Relaxed structures from a DFT study of these cases:
- an O vacancy with added N near the interface of orthorhombic Hf0.5Zr0.5O2(100) on amorphous Al2O3
- an O vacancy near the interface of orthorhombic Hf0.5Zr0.5O2(100) on amorphous Al2O3

They can include metastable forms and reference structures, such as a clean host or a free molecule. Learned potentials proposed many of the starting structures, and made any amorphous part.

A periodic cell (Al54Hf25NO180Zr25, charge +4, net moment 1 μB), relaxed in HSE06:
285
Lattice="11.3069 0 0 0.0483 11.343 0 0 0 24.4208" pbc="T T T"
O 6.212 1.595 0.096
O 7.114 3.97 0.082
O 3.637 8.182 0.113
O 7.571 8.671 0.081
O 4.507 10.78 0.102
O 1.392 3.403 0.178
O 4.709 4.502 0.226
O 8.639 6.109 0.16
O 10.082 10.088 0.375
O 8.965 2.186 0.471
O 11.142 6.48 0.514
O 1.815 11.002 0.527
Zr 6.418 11.109 0.935
Zr 4.152 6.383 1.044
Zr 1.908 1.645 1.133
Zr 8.873 4.255 1.139
Zr 11.096 8.337 1.236
Hf 5.533 3.04 1.447
Hf 1.071 5.072 1.404
Hf 3.239 9.732 1.447
Hf 9.864 0.618 1.529
Hf 7.551 7.212 1.482
O 3.776 1.817 1.819
O 8.161 10.95 1.974
O 10.644 4.06 2.09
O 1.526 8.624 2.094
O 5.917 6.202 2.238
O 9.438 7.92 2.421
O 0.399 1.136 2.485
O 2.782 5.645 2.521
O 5.071 10.213 2.469
O 7.295 3.41 2.562
O 6.053 1.205 2.69
O 3.839 7.996 2.733
O 1.618 3.385 2.775
O 8.355 5.667 2.783
O 10.556 10.268 2.854
O 0.368 6.419 3.102
O 7.087 8.55 3.09
O 2.635 10.946 3.12
O 9.386 1.773 3.194
O 4.869 3.953 3.206
Zr 4.333 0.627 3.687
Zr 11.135 2.879 3.748
Zr 8.781 9.648 3.672
Zr 6.58 5.118 3.829
Zr 2.096 7.42 3.767
Hf 7.547 1.833 4.037
Hf 9.866 6.365 4.05
Hf 3.055 4.078 4.078
Hf 5.311 8.638 4.057
Hf 0.79 10.878 4.071
O 3.184 2.019 4.638
O 7.72 11.102 4.641
O 10.005 4.334 4.671
O 5.447 6.605 4.721
O 0.949 8.853 4.681
O 0.142 1.262 5.118
O 2.401 5.812 5.124
O 9.198 8.087 5.088
O 4.674 10.371 5.113
O 6.921 3.515 5.162
O 5.787 1.276 5.346
O 1.286 3.539 5.386
O 8.073 5.813 5.372
O 3.536 8.104 5.389
O 10.355 10.35 5.435
O 8.846 2.019 5.802
O 4.321 4.288 5.833
O 11.112 6.567 5.815
O 6.611 8.846 5.795
O 2.078 11.081 5.83
Zr 8.747 4.054 6.348
Zr 6.493 10.874 6.332
Zr 1.929 1.775 6.352
Zr 4.204 6.336 6.367
Zr 10.977 8.61 6.37
Hf 9.965 0.596 6.688
Hf 5.447 2.839 6.67
Hf 0.943 5.128 6.682
Hf 7.726 7.399 6.679
Hf 3.213 9.684 6.696
O 3.741 1.708 7.305
O 10.564 3.991 7.321
O 6.044 6.243 7.287
O 1.499 8.589 7.34
O 8.281 10.858 7.337
O 0.442 1.079 7.734
O 7.22 3.364 7.703
O 2.697 5.649 7.719
O 9.481 7.922 7.763
O 4.996 10.192 7.787
O 6.079 1.116 8.003
O 1.605 3.362 8.02
O 8.433 5.617 7.97
O 3.88 7.901 8.02
O 10.606 10.173 8.053
O 9.394 1.785 8.447
O 7.123 8.56 8.432
O 4.87 3.991 8.476
O 0.364 6.289 8.461
O 2.655 10.77 8.525
Zr 6.618 5.046 8.909
Zr 4.322 0.586 9.017
Zr 11.133 2.808 8.974
Zr 2.085 7.36 8.965
Zr 8.801 9.682 9.038
Hf 7.556 1.77 9.278
Hf 3.062 3.991 9.33
Hf 9.861 6.359 9.3
Hf 5.284 8.702 9.307
Hf 0.793 10.772 9.297
O 3.181 1.969 9.946
O 5.764 6.679 9.955
O 0.899 8.753 9.995
O 7.719 11.166 9.988
O 10.237 4.342 10.07
O 0.155 1.148 10.315
O 6.986 3.463 10.289
O 2.423 5.716 10.25
O 9.137 8.031 10.403
O 8.13 5.631 10.49
O 4.639 10.37 10.529
O 5.704 1.331 10.726
O 1.318 3.438 10.709
O 3.538 8.008 10.681
O 10.308 10.343 10.694
O 6.656 9.025 10.936
O 8.911 1.982 11.056
O 4.355 4.293 11.226
O 11.012 6.629 11.206
O 2.03 10.901 11.235
Hf 7.245 7.224 11.306
Zr 1.878 1.55 11.525
Zr 8.683 3.908 11.501
Zr 10.999 8.636 11.62
Zr 3.837 6.239 11.739
Zr 6.509 10.937 11.701
Hf 0.64 4.976 11.826
Hf 10.028 0.626 12.077
Hf 3.326 9.541 12.102
Hf 5.337 2.775 12.196
O 5.698 6.842 12.476
O 10.292 4.22 12.748
O 2.07 6.043 12.716
O 8.432 10.817 12.716
O 3.407 2.021 12.753
O 0.359 1.646 12.907
O 7.137 3.557 12.937
O 1.344 8.622 12.87
O 6.115 0.967 13.227
O 5.209 9.684 13.19
O 8.267 6.344 13.286
N 8.171 7.694 13.325
O 9.35 8.256 13.4
O 10.879 10.358 13.371
O 3.625 7.69 13.516
O 9.393 2.015 13.807
O 1.288 3.918 13.792
Al 10.931 2.992 13.95
Al 5.359 7.764 13.944
O 2.879 10.459 13.885
Al 2.857 3.01 14.126
O 4.396 3.89 14.057
Al 1.936 7.153 14.185
Al 9.272 9.977 14.153
Al 7.938 2.828 14.331
Al 1.199 9.95 14.281
Al 6.549 0.349 14.837
O 5.88 6.136 14.851
O 0.256 6.42 14.871
Al 7.624 5.842 14.99
Al 4.29 10.036 14.971
Al 4.436 5.161 15.246
O 2.731 5.771 15.31
O 7.967 10.552 15.251
O 8.186 4.234 15.381
O 1.575 8.491 15.39
O 7.111 1.849 15.47
Al 1.002 4.879 15.48
O 5.463 8.613 15.458
O 2.285 2.409 15.594
O 10.832 3.797 15.622
O 10.215 9.179 15.655
O 0.88 11.129 15.658
O 5.128 0.021 15.77
O 8.787 6.779 15.877
Al 10.451 7.394 15.874
Al 1.701 1.114 16.519
O 3.349 9.959 16.485
Al 9.404 3.981 16.706
Al 11.207 10.191 16.764
O 4.426 4.888 16.984
Al 2.332 8.694 17.003
Al 8.333 10.299 16.994
Al 6.148 8.206 17.052
Al 7.366 1.99 17.19
O 9.106 2.348 17.325
O 1.24 5.138 17.29
O 6.628 6.479 17.432
O 7.861 8.678 17.444
O 9.883 10.979 17.542
Al 4.405 11.062 17.474
Al 2.941 5.644 17.593
O 7.345 0.289 17.717
O 10.5 7.184 17.718
O 2.845 0.715 17.8
O 0.499 1.419 17.793
O 6.502 3.288 17.776
Al 8.477 6.896 17.764
O 3.141 7.374 17.78
Al 5.923 4.871 17.937
O 0.897 9.307 17.91
O 5.336 9.456 17.941
O 9.061 5.125 18.01
Al 10.139 1.261 18.294
Al 0.226 5.89 18.534
O 5.112 0.371 18.97
Al 1.701 1.111 19.183
Al 6.924 0.135 19.442
O 3.151 5.387 19.385
Al 0.281 8.509 19.411
O 1.205 7.03 19.45
Al 5.034 9.24 19.634
O 5.918 4.955 19.688
O 8.077 6.826 19.683
O 10.23 2.166 19.826
O 1.716 2.869 19.765
O 10.886 4.8 19.765
Al 3.119 7.255 19.828
O 5.059 7.499 19.867
O 3.257 9.204 19.862
O 8.812 0.203 20.006
Al 9.081 5.126 20.004
O 0.578 11.177 19.994
O 9.958 8.866 20.078
O 6.835 1.658 20.341
O 4.494 2.869 20.349
O 8.141 3.712 20.327
Al 3.088 3.895 20.296
Al 4.511 1.114 20.442
Al 0.129 3.261 20.431
Al 6.371 6.48 20.354
O 6.437 10.064 20.351
O 2.829 0.562 20.482
Al 6.306 3.404 20.533
Al 8.62 1.994 20.659
Al 10.269 10.617 20.657
Al 2.136 10.286 20.793
O 0.938 8.961 21.049
Al 8.996 7.718 21.172
O 9.341 5.999 21.58
O 3.076 7.185 21.811
O 5.04 0.33 21.97
O 2.543 4.308 21.967
O 7.791 8.73 22.002
O 0.24 2.798 22.132
O 6.484 6.267 22.08
Al 6.349 10.326 22.107
O 6.273 3.531 22.32
O 8.759 2.07 22.414
O 0.499 6.363 22.446
O 2.845 10.129 22.444
O 10.312 10.559 22.401
Al 0.321 8.117 22.455
O 5.341 8.906 22.543
Al 2.158 5.915 22.659
Al 3.643 8.574 22.812
Al 1.811 2.996 22.936
O 9.904 7.999 22.88
Al 3.692 0.178 23.124
Al 6.636 7.792 23.101
Al 10.085 6.005 23.31
O 2.749 1.616 23.407
Al 7.337 2.497 23.437
Al 10.209 2.484 23.417
Al 6.084 4.996 23.422
Al 8.863 9.596 23.4
O 7.447 10.875 23.402
O 10.058 4.232 23.796
Al 0.257 10.691 23.825
O 0.833 8.956 23.869
O 11.145 1.105 24.231
O 5.935 6.698 24.327
O 2.43 5.841 24.385

A periodic cell (Al54Hf25NO180Zr25, charge +3, net moment 2 μB), relaxed in HSE06:
285
Lattice="11.3069 0 0 0.0483 11.343 0 0 0 24.4208" pbc="T T T"
O 6.213 1.587 0.109
O 7.105 3.964 0.094
O 3.623 8.178 0.116
O 7.519 8.688 0.097
O 4.49 10.767 0.095
O 1.391 3.391 0.193
O 4.697 4.492 0.227
O 8.623 6.115 0.165
O 10.069 10.082 0.381
O 8.939 2.185 0.454
O 11.129 6.465 0.516
O 1.802 10.992 0.527
Zr 6.411 11.1 0.931
Zr 4.144 6.381 1.042
Zr 1.909 1.632 1.143
Zr 8.865 4.269 1.142
Zr 11.093 8.325 1.216
Hf 1.071 5.071 1.413
Hf 9.861 0.625 1.536
Hf 5.538 3.042 1.456
Hf 7.541 7.226 1.489
Hf 3.238 9.733 1.455
O 3.774 1.825 1.826
O 8.153 10.961 1.965
O 10.639 4.055 2.079
O 1.525 8.621 2.072
O 5.913 6.209 2.234
O 9.438 7.94 2.415
O 0.401 1.156 2.494
O 2.786 5.659 2.522
O 5.07 10.233 2.479
O 7.298 3.429 2.573
O 6.053 1.225 2.702
O 3.843 8.018 2.736
O 1.615 3.412 2.792
O 8.354 5.686 2.788
O 10.552 10.303 2.856
O 0.368 6.429 3.096
O 7.086 8.563 3.1
O 2.636 10.966 3.119
O 9.384 1.789 3.194
O 4.873 3.966 3.21
Zr 4.335 0.658 3.699
Zr 8.78 9.678 3.675
Zr 11.13 2.91 3.759
Zr 6.574 5.148 3.836
Zr 2.098 7.446 3.764
Hf 7.546 1.866 4.05
Hf 9.867 6.398 4.049
Hf 3.061 4.106 4.091
Hf 5.311 8.677 4.07
Hf 0.791 10.915 4.079
O 3.181 2.044 4.644
O 7.718 11.136 4.633
O 10.005 4.369 4.665
O 5.444 6.642 4.704
O 0.946 8.884 4.653
O 0.149 1.303 5.126
O 2.406 5.849 5.115
O 9.206 8.128 5.082
O 4.683 10.417 5.138
O 6.929 3.56 5.178
O 5.796 1.326 5.357
O 1.297 3.573 5.399
O 8.082 5.859 5.375
O 3.54 8.153 5.383
O 10.367 10.397 5.422
O 8.846 2.067 5.806
O 4.333 4.33 5.835
O 11.121 6.61 5.804
O 6.608 8.888 5.81
O 2.082 11.112 5.85
Zr 1.941 1.81 6.372
Zr 8.737 4.113 6.367
Zr 4.217 6.392 6.371
Zr 11.001 8.656 6.356
Zr 6.502 10.928 6.351
Hf 9.976 0.649 6.68
Hf 5.483 2.904 6.699
Hf 0.955 5.175 6.679
Hf 7.746 7.45 6.682
Hf 3.256 9.724 6.731
O 3.771 1.748 7.318
O 10.561 4.052 7.304
O 6.061 6.311 7.259
O 1.518 8.635 7.318
O 8.313 10.851 7.292
O 0.444 1.139 7.734
O 7.24 3.455 7.738
O 2.71 5.701 7.689
O 9.506 7.987 7.753
O 5.047 10.24 7.846
O 6.141 1.189 8.002
O 1.597 3.418 8.025
O 8.431 5.705 7.991
O 3.9 7.982 7.998
O 10.641 10.22 8.008
O 9.398 1.836 8.444
O 4.898 4.035 8.479
O 0.369 6.33 8.461
O 7.157 8.552 8.475
O 2.693 10.829 8.551
Zr 4.386 0.636 9.007
Zr 11.08 2.93 8.991
Zr 6.602 5.207 8.972
Zr 2.107 7.409 8.954
Zr 8.85 9.733 8.997
Hf 7.584 1.953 9.329
Hf 3.084 4.042 9.303
Hf 9.865 6.424 9.314
Hf 0.79 10.859 9.256
Hf 5.361 8.633 9.387
O 3.2 2.012 9.925
O 5.402 6.605 9.871
O 7.768 11.243 9.906
O 10.075 4.429 10.019
O 0.948 8.835 9.978
O 2.473 5.762 10.202
O 0.141 1.249 10.283
O 7.058 3.671 10.309
O 9.265 8.159 10.412
O 8.058 5.949 10.555
O 3.499 8.088 10.62
O 10.338 10.451 10.618
O 5.777 1.422 10.66
O 1.286 3.539 10.68
O 4.706 10.39 10.662
O 8.874 2.107 11.122
O 6.742 8.957 11.056
O 11.055 6.676 11.232
O 1.952 10.971 11.219
O 4.352 4.251 11.256
Zr 1.857 1.664 11.451
Zr 8.599 4.202 11.644
Zr 4.074 6.279 11.57
Zr 10.996 8.758 11.601
Zr 6.657 10.992 11.569
Hf 0.747 5.081 11.878
Hf 7.822 7.421 11.898
Hf 3.155 9.578 11.943
Hf 10.05 0.762 12.027
Hf 5.29 2.722 12.261
O 5.906 6.757 12.431
O 8.508 10.853 12.627
O 3.365 1.937 12.735
O 10.406 4.162 12.675
O 2.298 6.034 12.657
O 1.421 8.626 12.822
O 0.42 1.686 12.889
O 7.103 3.363 12.969
O 8.265 5.8 13.137
O 6.014 0.858 13.159
O 9.43 8.211 13.203
O 3.825 7.768 13.347
O 10.97 10.377 13.268
O 6.063 9.778 13.528
N 6.807 8.793 13.699
O 9.481 1.949 13.847
O 1.352 3.936 13.816
Al 10.982 3.002 13.942
O 3.092 10.316 13.863
Al 9.32 9.931 14.008
Al 2.809 2.873 14.135
Al 2.117 7.142 14.065
Al 5.392 7.341 14.051
O 4.392 3.662 14.155
Al 1.27 9.89 14.249
Al 7.96 2.643 14.325
O 0.298 6.435 14.513
Al 6.472 0.174 14.76
Al 7.712 5.577 14.796
Al 10.108 7.372 14.756
O 5.912 5.841 14.864
O 2.79 5.764 15.247
Al 4.135 9.789 15.233
O 8.033 10.511 15.178
Al 4.412 4.954 15.302
O 1.819 8.429 15.308
O 7.055 1.673 15.414
O 8.199 4.02 15.408
Al 0.991 4.977 15.405
O 10.285 9.037 15.414
O 2.187 2.195 15.527
O 5.19 8.312 15.539
O 10.858 3.851 15.591
O 8.819 6.637 15.698
O 0.899 10.966 15.654
O 5.16 11.135 15.796
Al 1.649 0.974 16.551
Al 9.44 3.868 16.707
O 3.24 9.933 16.709
Al 11.142 9.977 16.662
Al 8.279 10.23 16.927
O 4.381 4.78 17.039
Al 7.374 1.903 17.119
Al 6.105 8.074 17.1
Al 2.27 8.566 17.053
O 1.213 5.235 17.227
O 9.119 2.222 17.31
O 7.844 8.575 17.302
O 6.638 6.386 17.444
O 9.86 10.821 17.447
Al 4.39 11.04 17.544
O 7.32 0.211 17.69
O 6.496 3.192 17.72
Al 2.932 5.598 17.657
Al 8.563 6.84 17.702
O 2.858 0.755 17.824
O 0.451 1.299 17.807
O 3.187 7.314 17.808
Al 5.943 4.781 17.926
O 0.792 9.136 17.86
O 9.073 5.049 17.957
O 5.369 9.4 17.961
O 10.343 7.16 18.241
Al 10.085 1.084 18.349
Al 0.206 5.85 18.58
O 5.12 0.348 18.995
Al 1.675 1.086 19.189
Al 0.063 8.311 19.332
Al 6.931 0.106 19.423
O 3.14 5.329 19.421
O 1.247 6.98 19.46
O 5.89 4.867 19.679
O 8.014 6.769 19.699
Al 5.046 9.179 19.656
O 10.241 2.155 19.808
O 1.715 2.836 19.773
O 10.885 4.75 19.795
Al 3.088 7.227 19.847
O 8.892 0.206 19.875
O 5.044 7.44 19.88
O 3.265 9.166 19.877
Al 9.081 5.128 19.983
O 0.563 11.171 19.999
O 9.846 8.89 20.146
O 6.881 1.615 20.346
O 8.138 3.71 20.322
Al 3.091 3.845 20.326
Al 6.343 6.396 20.345
O 4.491 2.809 20.394
Al 0.129 3.223 20.44
O 6.454 10.04 20.351
O 2.802 0.506 20.48
Al 4.47 1.06 20.456
Al 8.648 2.003 20.636
Al 6.311 3.347 20.557
Al 10.29 10.571 20.666
Al 2.079 10.22 20.755
O 0.842 8.917 20.975
Al 8.921 7.693 21.158
O 9.331 5.995 21.578
O 3.049 7.166 21.821
O 5.014 0.287 21.972
O 2.535 4.287 21.986
O 7.746 8.704 22.032
O 0.24 2.777 22.146
O 6.44 6.229 22.082
Al 6.334 10.299 22.108
O 6.286 3.492 22.338
O 8.772 2.051 22.398
Al 0.276 8.112 22.424
O 2.787 10.097 22.428
O 10.289 10.566 22.41
O 0.474 6.356 22.451
O 5.303 8.887 22.529
Al 2.13 5.9 22.662
Al 3.604 8.558 22.811
O 9.87 7.989 22.906
Al 1.804 2.979 22.953
Al 3.65 0.139 23.112
Al 6.593 7.77 23.099
Al 10.066 6.005 23.303
O 2.737 1.593 23.41
Al 10.204 2.479 23.415
Al 6.071 4.969 23.423
Al 8.843 9.581 23.408
O 7.434 10.872 23.392
Al 7.367 2.473 23.462
O 10.037 4.229 23.791
O 0.809 8.947 23.841
Al 0.238 10.684 23.823
O 11.133 1.101 24.244
O 5.922 6.683 24.33
O 2.417 5.834 24.387

A periodic cell (Al54Hf25NO180Zr25, charge +2, net moment 1 μB), relaxed in HSE06:
285
Lattice="11.3069 0 0 0.0483 11.343 0 0 0 24.4208" pbc="T T T"
O 6.21 1.591 0.107
O 7.104 3.966 0.091
O 3.623 8.179 0.113
O 7.528 8.678 0.09
O 4.485 10.772 0.091
O 1.393 3.392 0.188
O 4.696 4.492 0.223
O 8.626 6.111 0.167
O 10.069 10.081 0.382
O 8.935 2.185 0.453
O 11.13 6.462 0.514
O 1.797 10.993 0.525
Zr 6.404 11.108 0.934
Zr 4.143 6.383 1.04
Zr 1.905 1.632 1.141
Zr 8.863 4.267 1.144
Zr 11.091 8.32 1.216
Hf 1.072 5.069 1.413
Hf 9.857 0.625 1.538
Hf 5.535 3.046 1.458
Hf 7.541 7.224 1.488
Hf 3.234 9.736 1.452
O 3.77 1.829 1.82
O 8.147 10.963 1.96
O 10.639 4.055 2.075
O 1.521 8.624 2.07
O 5.911 6.206 2.231
O 9.435 7.942 2.414
O 0.397 1.159 2.492
O 2.784 5.662 2.52
O 5.065 10.236 2.473
O 7.294 3.432 2.573
O 6.047 1.229 2.704
O 3.838 8.021 2.732
O 1.611 3.416 2.794
O 8.351 5.687 2.79
O 10.54 10.311 2.863
O 0.364 6.432 3.093
O 7.08 8.565 3.092
O 2.631 10.969 3.114
O 9.378 1.793 3.193
O 4.867 3.968 3.21
Zr 4.328 0.661 3.705
Zr 8.771 9.68 3.679
Zr 11.126 2.913 3.765
Zr 6.57 5.151 3.842
Zr 2.093 7.45 3.768
Hf 7.541 1.87 4.058
Hf 3.057 4.108 4.098
Hf 9.864 6.398 4.055
Hf 5.306 8.679 4.071
Hf 0.785 10.918 4.085
O 3.173 2.047 4.64
O 7.713 11.141 4.629
O 10 4.37 4.665
O 5.435 6.644 4.701
O 0.937 8.886 4.65
O 0.14 1.307 5.125
O 2.398 5.853 5.116
O 9.199 8.13 5.081
O 4.675 10.42 5.13
O 6.921 3.564 5.182
O 5.792 1.328 5.362
O 1.294 3.575 5.404
O 8.078 5.859 5.375
O 3.535 8.156 5.378
O 10.365 10.399 5.431
O 8.837 2.07 5.809
O 4.328 4.332 5.836
O 11.114 6.611 5.804
O 6.605 8.892 5.798
O 2.074 11.117 5.843
Zr 1.933 1.813 6.383
Zr 8.727 4.115 6.381
Zr 4.209 6.396 6.378
Zr 10.989 8.659 6.369
Zr 6.493 10.931 6.358
Hf 9.966 0.651 6.694
Hf 5.476 2.906 6.714
Hf 0.943 5.176 6.693
Hf 7.74 7.454 6.687
Hf 3.244 9.727 6.733
O 3.765 1.75 7.311
O 10.553 4.047 7.303
O 6.055 6.309 7.253
O 1.505 8.641 7.314
O 8.3 10.859 7.292
O 0.435 1.142 7.734
O 7.236 3.457 7.749
O 2.702 5.703 7.693
O 9.499 7.99 7.755
O 5.035 10.243 7.832
O 6.132 1.191 8.012
O 1.583 3.424 8.036
O 8.423 5.712 7.994
O 3.88 7.986 7.987
O 10.621 10.23 8.021
O 7.147 8.56 8.448
O 9.387 1.835 8.453
O 4.888 4.034 8.479
O 0.353 6.336 8.458
O 2.681 10.832 8.539
Zr 4.381 0.634 9.021
Zr 11.069 2.931 9.008
Zr 6.597 5.211 8.986
Zr 2.096 7.411 8.965
Zr 8.825 9.745 9.021
Hf 3.077 4.046 9.321
Hf 9.849 6.44 9.33
Hf 0.784 10.855 9.266
Hf 7.576 1.942 9.36
Hf 5.354 8.637 9.381
O 5.374 6.603 9.845
O 3.181 2.008 9.914
O 7.761 11.24 9.926
O 10.059 4.44 10.013
O 0.924 8.832 9.963
O 2.438 5.765 10.211
O 0.141 1.249 10.285
O 7.039 3.674 10.328
O 9.254 8.174 10.425
O 8.037 5.972 10.56
O 3.494 8.091 10.621
O 4.689 10.403 10.628
O 10.338 10.457 10.634
O 5.758 1.426 10.672
O 1.276 3.534 10.694
O 6.716 8.949 10.992
O 8.878 2.123 11.126
O 4.325 4.25 11.233
O 11.053 6.68 11.232
O 1.964 10.964 11.215
Zr 1.858 1.653 11.463
Zr 4.077 6.287 11.579
Zr 10.996 8.764 11.616
Zr 6.612 10.978 11.632
Zr 8.594 4.24 11.651
Hf 0.755 5.092 11.884
Hf 7.781 7.473 11.927
Hf 10.036 0.764 12.036
Hf 3.196 9.586 11.965
Hf 5.303 2.748 12.255
O 5.895 6.685 12.406
O 8.5 10.857 12.637
O 3.374 1.956 12.729
O 10.411 4.164 12.671
O 2.308 6.025 12.673
O 1.44 8.629 12.802
O 0.418 1.678 12.894
O 7.113 3.396 12.975
O 8.284 5.822 13.141
O 6.022 0.916 13.176
O 9.424 8.217 13.207
O 10.967 10.364 13.276
O 3.837 7.769 13.355
N 5.926 9.759 13.481
O 6.72 8.68 13.592
O 9.483 1.957 13.845
O 1.359 3.925 13.833
Al 10.984 3.003 13.937
O 3.076 10.343 13.856
Al 5.456 7.409 14.038
Al 9.305 9.92 14.011
Al 2.827 2.877 14.145
O 4.394 3.699 14.142
Al 2.126 7.155 14.062
Al 1.293 9.898 14.247
Al 7.963 2.655 14.321
O 0.285 6.418 14.485
Al 6.501 0.165 14.742
Al 7.717 5.585 14.794
Al 10.106 7.368 14.751
O 5.935 5.866 14.851
Al 4.318 9.82 15.103
O 8.035 10.497 15.179
Al 4.429 5.001 15.279
O 2.784 5.782 15.267
O 1.745 8.419 15.295
O 7.092 1.665 15.411
O 8.202 4.027 15.411
Al 0.985 4.983 15.399
O 10.255 9.025 15.431
O 2.237 2.165 15.534
O 10.86 3.847 15.591
O 5.189 8.27 15.582
O 8.83 6.629 15.71
O 0.886 10.962 15.651
O 5.22 11.188 15.827
Al 1.665 0.945 16.543
O 3.304 9.928 16.568
Al 9.444 3.869 16.706
Al 11.15 9.951 16.656
Al 8.293 10.219 16.922
O 4.397 4.799 17.018
Al 2.316 8.6 16.991
Al 7.381 1.893 17.114
Al 6.109 8.064 17.098
O 1.208 5.236 17.222
O 9.126 2.224 17.312
O 7.85 8.571 17.318
O 6.656 6.377 17.457
O 9.878 10.808 17.455
Al 4.403 11.008 17.505
Al 2.935 5.615 17.617
O 7.348 0.206 17.698
O 6.503 3.183 17.725
Al 8.574 6.84 17.691
O 2.846 0.681 17.832
O 0.465 1.308 17.799
O 3.171 7.332 17.807
Al 5.949 4.775 17.917
O 0.836 9.143 17.852
O 9.09 5.049 17.964
O 5.37 9.391 17.966
O 10.356 7.168 18.233
Al 10.099 1.082 18.333
Al 0.21 5.85 18.578
O 5.121 0.339 18.977
Al 1.677 1.072 19.182
Al 0.085 8.316 19.318
Al 6.929 0.1 19.417
O 3.143 5.327 19.391
O 1.246 6.971 19.475
O 5.894 4.862 19.674
O 8.023 6.764 19.705
Al 5.048 9.177 19.655
O 10.245 2.144 19.804
O 1.72 2.828 19.766
O 10.892 4.746 19.795
Al 3.087 7.226 19.823
O 8.889 0.198 19.893
O 5.047 7.437 19.878
O 3.271 9.166 19.883
Al 9.086 5.122 19.979
O 0.565 11.167 19.998
O 9.862 8.882 20.145
O 6.878 1.609 20.344
O 8.143 3.702 20.32
Al 3.093 3.847 20.305
Al 6.348 6.393 20.336
Al 4.474 1.054 20.438
O 4.491 2.807 20.382
Al 0.133 3.214 20.431
O 6.453 10.039 20.354
O 2.803 0.508 20.486
Al 6.314 3.342 20.548
Al 8.649 1.99 20.631
Al 10.291 10.566 20.663
Al 2.085 10.219 20.754
O 0.852 8.918 20.977
Al 8.929 7.687 21.151
O 9.337 5.987 21.579
O 3.056 7.163 21.818
O 5.015 0.29 21.965
O 2.537 4.286 21.973
O 7.754 8.699 22.027
O 0.241 2.775 22.141
O 6.442 6.227 22.077
Al 6.334 10.303 22.107
O 6.286 3.491 22.332
O 8.771 2.049 22.396
Al 0.28 8.111 22.42
O 2.791 10.096 22.43
O 10.291 10.561 22.41
O 0.479 6.355 22.451
O 5.309 8.887 22.532
Al 2.135 5.899 22.655
Al 3.608 8.556 22.806
Al 1.807 2.981 22.945
O 9.875 7.984 22.907
Al 3.651 0.142 23.103
Al 6.599 7.767 23.093
Al 10.069 6.003 23.301
O 2.736 1.594 23.407
Al 10.203 2.478 23.411
Al 6.069 4.969 23.418
Al 8.844 9.576 23.405
O 7.432 10.868 23.394
Al 7.366 2.475 23.459
O 10.037 4.226 23.791
O 0.809 8.946 23.841
Al 0.235 10.682 23.824
O 11.128 1.101 24.243
O 5.922 6.682 24.325
O 2.418 5.831 24.383
